{"compound": "gas-phase ion-pair formation e⁻ + Ru(dmae) → Ru⁻ + dmae⁺ (rearranged) + e⁻", "system": "dmae: 2-dimethylaminoethoxo", "method": "PBE0-D3(BJ)//ωB97X-D3(BJ)", "remark": "not checked against measurements; a ground state's spin is unsure; an atom's spin-orbit lowering may be too small", "thermodynamic energy threshold E_thr at 0 K [eV]": 7.21}
{"compound": "elementary step Al(CH3CH(CH2)CH3)3Cl* → Al(CH3CH(CH2)CH3)3* + Cl* over the Al–Sc-terminated (111) surface of Al3Sc", "method": "harmonic transition-state theory on optB88-vdW//rev-vdW-DF2", "remark": "the same calculation in rev-vdW-DF2 missed its lab check on barriers; only an estimate, as no saddle converged", "decadic logarithm of the forward rate coefficient in s⁻¹ at 200 °C": 10.7, "decadic logarithm of the forward rate coefficient in s⁻¹ at 300 °C": 11.1, "decadic logarithm of the forward rate coefficient in s⁻¹ at 400 °C": 11.3, "log10 kb (s⁻¹ per site, unit coverages) at 300 °C": 8.0}
{"compound": "monoclinic hafnium oxide", "space_group": "P21/c, #14", "system": "substitutional P impurity at the O site (P_O), in its lowest form at each charge", "method": "HSE06 hybrid DFT", "remark": "not checked against measurements", "relaxation volume in charge state +1 with the Fermi level at the valence band maximum [Å^3]": 7.1, "Ω_rel for q = +1 with EF at the conduction-band minimum [Å^3]": 7.2, "strain derivative of the defect formation energy, dE_f/dε, for biaxial tension in the (001) plane, q = +1, EF at the VBM [meV/%]": -254, "formation energy strain slope, uniaxial tension ∥ [100], q = +1, EF − E_VBM = 0 [meV/%]": -44}
{"compound": "short-circuited SrIrO3/PbZr0.5Ti0.5O3/SrIrO3 (001) capacitor with a tetragonal P4mm film and SrO-terminated electrodes", "system": "17 cation planes thick, ending in (Zr,Ti)O2, ordered alloy, cubic perovskite SrIrO3 strained to fit the film, abrupt single-domain model, at the interface that the polarization points toward", "method": "r²SCAN+rVV10", "remark": "not checked against measurements", "areal density of Ti(film)–O(electrode) contacts [per nm²]": 3.1, "d_min(Ti_film–O_electrode) [Å]": 1.79, "average Ti(film)–O(electrode) contact distance [Å]": 1.79, "areal density of Zr(film)–O(electrode) contacts [per nm²]": 3.1, "d_min(Zr_film–O_electrode) [Å]": 1.96, "average Zr(film)–O(electrode) contact distance [Å]": 1.96}
{"compound": "a shorted capacitor of wurtzite AlN (0001) between Ag(110) electrodes", "system": "8 cation planes thick, fcc Ag strained to fit the film, abrupt single-domain model", "method": "HSE06 band edges on the r²SCAN+rVV10 line-up", "remark": "this method missed its lab check; the electrode is strained by up to 7.0%; an electrode reconstructed", "electron Schottky barrier height with polarization pointing away from the interface [eV]": 4.06, "electron Schottky barrier height with polarization pointing toward the interface [eV]": 2.65, "Schottky barrier for holes ΦBp (P away from the contact) [eV]": 1.57, "φBp at the interface where P points from the film into the electrode [eV]": 2.98}
{"compound": "6-atom Ti cluster on the W(110) surface", "system": "unreacted with the surface", "method": "RPBE", "remark": "the same calculation in r2SCAN+rVV10 missed its lab check", "energy of the heaped or upright form less the flat-lying form [eV]": 2.08}
{"compound": "isolated neutral Cu–Cd diatomic system", "system": "lowest electronic state found, relative to the separate atoms", "method": "scalar-relativistic CCSD(T)", "remark": "not checked against measurements", "E_int at R = 1.4 Å [eV]": 25.69, "E_int at R = 1.5 Å [eV]": 16.21, "E_int at R = 1.6 Å [eV]": 10.12, "E_int at R = 1.8 Å [eV]": 3.654, "E_int at R = 2 Å [eV]": 0.976, "E_int at R = 2.2 Å [eV]": -0.071}
{"compound": "gas-phase dissociative ionization e⁻ + MeCN → CMe + N⁺ + 2 e⁻", "system": "parent molecule: acetonitrile", "method": "PBE0-D3(BJ)//ωB97X-D3(BJ)", "thermodynamic energy threshold E_thr at 0 K [eV]": 23.87}
{"compound": "CCC on the Al-terminated (100) surface of RuAl", "method": "rev-vdW-DF2", "net atoms-in-molecules (AIM) charge of the adsorbate [e]": -2.69, "change in work function due to adsorption of one adsorbate per 1.07 nm² [eV]": 0.92, "ω_max of the adsorbate (harmonic) [cm^-1]": 1679}
{"compound": "amorphous indium gallium zinc oxide with an atomic ratio of In:Ga:Zn = 2:1:3", "system": "In atom (neighbours O at 2.08, 2.09, 2.15, 2.20 and 2.32 Å; nearest metal Zn at 2.99 Å; 4.6 Å from the defect) at an O vacancy (charge +1; the missing O was bonded to 2 In and 2 Zn; nearest metals In at 1.8 Å, Zn at 1.8 Å, Zn at 2.4 Å, In at 2.4 Å and Zn at 3.7 Å)", "method": "LAK on r²SCAN geometries", "remark": "a learned potential made the glass; it may ionize in a larger cell; this form is never the stable one in HSE06", "integrated s spin density within the atom's PAW sphere [electrons]": 0.005, "α minus β p-electron population in the atom's PAW sphere [electrons]": 0.002, "local d spin magnetization in the PAW sphere [electrons]": 0.001}
{"compound": "an O vacancy with added 2 F near the interface of amorphous HfO2 on amorphous InGaZn4O7", "system": "0.9 Å into the amorphous InGaZn4O7 from interface 2", "method": "HISS", "remark": "one site in one model; a nearby site is lower; a lower state of another sort isn't counted; a lower structure may be missing; not checked against measurements", "E_bind(2 F) referenced to free atoms, positive for binding, at EF = EV of a-InGaZn4O7 [eV]": 5.42, "binding energy against dissociation into 2 free F atoms (positive = bound), at EF = EV + Eg/2 of amorphous InGaZn4O7 [eV]": 8.82}
{"compound": "SiH2(NEt2)2 adsorbed on amorphous Si3N4 with 4.3 NH2 and 4.3 NH per nm²", "system": "coverage 0.43 per nm², intact", "method": "ωB97M-V//r²SCAN+rVV10", "remark": "not checked against measurements; one small patch, and a learned potential made the glass; the surface is metastable, as it has a lower form", "Ead (negative values indicate attraction to the surface) [eV]": -1.01}
{"compound": "OH-terminated α-cristobalite SiO2(101) bearing 4.9 single Si–OH groups per square nanometer", "system": "Hf atom (in C6H20HfLaN3O2; bonded to O and 3 N) of the adsorbed product of the step La-O-H* + Hf(NMe2)4 → La-O-Hf(NMe2)3* + HNMe2 (earlier: LaCp3 binds at O-H and loses Cp as CpH, then H2O replaces the grafted group's Cp with OH, releasing CpH (twice)), coverage 0.61 per nm²", "method": "HSE06 ΔSCF on r²SCAN+rVV10 geometries", "remark": "not checked against measurements; the product may have lower forms; less sure, as electrons probably drifted into a level that the hole pulls down; less sure for a transition metal in a compound", "Hf 4f7/2 core-level shift referenced to Hf bound to 4 N in gaseous TDMAH [eV]": 0.41}
{"compound": "(010) facet of polar orthorhombic ZrO2 (space group Pca21)", "system": "polar axis c, with water at a chemical potential of -1.5 eV from a free molecule's energy at 0 K, lowest termination found", "method": "r²SCAN+rVV10", "remark": "this method missed its lab check", "surface energy [J/m²]": 1.67}
{"compound": "Zr5Sb3P", "space_group": "P63/mcm, #193", "system": "r2SCAN structure", "method": "HSE06 hybrid DFT", "a-axis ρ₀λ figure of merit in the constant-mean-free-path approximation [×10⁻¹⁶ Ω m²]": 23.8, "ρλ along the c axis at constant λ [×10⁻¹⁶ Ω m²]": 16.0, "ρλ product (constant mean free path, from the direction-averaged conductivity) [×10⁻¹⁶ Ω m²]": 20.5}
{"compound": "Si-O hydrolysis step in acidic wet etching of SiO2 (modeled by the Si(OSiH3)2(OH)-OSiH3 cluster) with aqueous H3O⁺", "system": "3 further explicit waters, etchant at 1 mol/L, associative path", "method": "DLPNO-CCSD(T)/CBS//B3LYP-D4 plus ωB97M-V/SMD solvation", "remark": "this method missed its lab check; probably too high, as the hydronium must stay beside the bond", "Gibbs free energy of association of the separated reactants into the reactant complex at 25 °C [kJ/mol]": 40.0, "free energy of the Si–O bond-forming transition state TS1 relative to the isolated reactants at 25 °C [kJ/mol]": 93.0, "ΔG(INT1, adduct) at 25 °C relative to separated reactants [kJ/mol]": 91.7, "Gibbs free energy change from the isolated reactants to the third transition state (coupled Si-O cleavage and H transfer) at 25 °C [kJ/mol]": 97.1, "G(product complex) − G(separated reactants) at 25 °C [kJ/mol]": 58.4}